Computed values

* Zr$_{4}$Co$_{2}$In$_{5}$ (No. 10): r2SCAN elastic shear modulus 61 GPa, Young modulus 151 GPa
* barium arsenate (No. 166): r2SCAN elastic shear modulus 36 GPa, Young modulus 94 GPa